Computed values

Tl₂O₆BrCl [R3m] was studied in hybrid DFT (HSE06), where its hole mass (harmonic mean over directions) equals 4.190 m_e and its energy of mixing from TlO3Cl and TlO3Br in the R3m structure equals 3.089 meV/atom.
Within hybrid DFT (HSE06), Sc₆Sb₅Te(010) surface [C2/m] (film 12.3 angstroms in thickness) (remark: doubtful: it includes the strain energy of another functional's geometry) is found to have a surface energy of 1.20 J/m2.
Within DFT-PBEsol, the neutral Rh vacancy (VRh) in CrIr₂Rh [P4/mmm] (32 atoms per supercell) is found to have a density of states within about 0.4 eV of the Fermi level of 0.896 states/eV per atom, a spin polarisation near the Fermi level of 34.69 % and a largest spin moment on one atom of 1.678 μB.
Cd replacing Nb (CdNb) in WC-type NbN (1 out of 18) was studied in hybrid DFT (HSE06), where its substitution energy equals 6.02 eV.
Within BEEF-vdW, Ag replacing Hg (AgHg) in Rb₂K₂HgP₂ [R3̄m] (1 out of 4) is found to have a calculated widest gap near the Fermi level of 0.706 eV and a calculated gap between filled and empty levels of 0.000 eV.
The neutral Cd vacancy (VCd) (site 2 of 5) in Cd₅ZnS₃Se₃ [Cm] (24-atom host supercell, chemical potentials taken from the elemental phases) was studied in MACE-MPA-0+D3(BJ) (machine-learned potential), where its defect formation energy equals 2.67 eV.
InSbTe₂S [Cm] was studied in HSE06+D3(BJ) (remark: doubtful: the gap is so narrow that the bands may be inverted), where its mean electron mass equals 0.26 m_e.
Within DFT (r2SCAN), the neutral Se vacancy (VSe) (site 3 of 3) in CdSe [R3m] (42 atoms per supercell) is found to have a mean outward shift of the defect site's first shell of neighbours of -0.438 Å and a largest shift of a host atom of 0.740 Å.